Calculated properties

PBEsol run on fcc Al Σ21(4-21)[11-2] symmetric tilt GB (remark: not checked against measurements) finished: work of separation of the interface = 1.82 J m-2
harmonic transition-state theory on r2SCAN+rVV10//rev-vdW-DF2 run on dissociation of adsorbed cyclo[C(CH₃)(NCH₃)N(CH₃)SiH] into cyclo[C(CH₃)(NCH₃)N(CH₃)Si]* and H* on Ir(111) (remark: the same calculation in rev-vdW-DF2 missed its lab check on barriers) finished: log10 of the reverse reaction rate per site in s⁻¹ at unit coverages and 300 °C = 2.2
RPBE on r2SCAN geometries run on platinum monosilicide (PtSi) [Pnma, orthorhombic], shear displacement by [010] across the (001) plane, cut between planes with d = 0.98 Å, axes chosen so that c > a > b (remark: not checked against measurements) finished: unstable SFE with out-of-plane relaxation only = 1403 mJ/m²
B2GP-PLYP-D3(BJ)//ωB97X-D3(BJ) run on the gas-phase dissociative electron attachment e⁻ + TaCl(NMe2) → TaCl⁻ + NMe2 (remark: not checked against measurements; a ground state's spin is unsure) finished: thermochemical threshold Eth(0 K) = 3.24 eV
r2SCAN run on InGaZnO₄ (amorphous, low density, 5.53 g/cm³), O atom (bonded to 2 In and 1 Zn; to 3 In and 1 Zn without the defect; 2.65 Å from the defect) at an O vacancy (charge +2; the missing O was bonded to 2 In and 1 Ga; nearest metals In at 2.2 Å, Ga at 2.3 Å, In at 2.4 Å, In at 3.3 Å and Ga at 3.6 Å) (remark: such values missed their lab check; a learned potential made the glass) finished: NQCC C_Q for ¹⁷O = 6.71 MHz, asymmetry parameter of the nuclear quadrupole interaction = 0.20
RPBE on r2SCAN geometries run on elemental ruthenium (Ru) [P6₃/mmc, hexagonal], interstitial hydrogen atom at an I₂-type stacking fault on (0001) (remark: not checked against measurements) finished: minimum segregation energy over the fault sites (E_seg < 0 when bound) = -0.166 eV
transition-state theory on rev-vdW-DF2//r2SCAN+rVV10 run on clean Cu(111) surface, reaction [C5H7O2]* + Hf(NEtMe)4 → NEtMe* + [C5H7O2]Hf(NEtMe)3* (Hf(NEtMe)4 = tetrakis(ethylmethylamido)hafnium) at a full inhibitor layer of acetylacetone (enol) (bound by Hacac → C5H7O2* + ½ H2; 2.7 per nm²), less one molecule per cell,, in-plane cell area 1.48 nm², pressure of the gas 10 Pa (remark: not checked against measurements; a product has no bond to the surface, and might desorb; from a constrained structure, not a true saddle; the product can fall back, so it assumes a further step that takes 1 s; with estimated vibrations) finished: log10(net TOF / s⁻¹) at 150 °C, without competing reactions = 4.1, log10(net TOF / s⁻¹) at 250 °C, without competing reactions = 1.2, log10(net TOF / s⁻¹) at 350 °C, without competing reactions = -1.7
ωB97M-V//ωB97X-D3(BJ) run on dissociative electron ionisation of an isolated AlHF molecule giving neutral AlH, F⁺ and 2 outgoing electrons (remark: not checked against measurements) finished: thermochemical threshold Eth(0 K) = 22.55 eV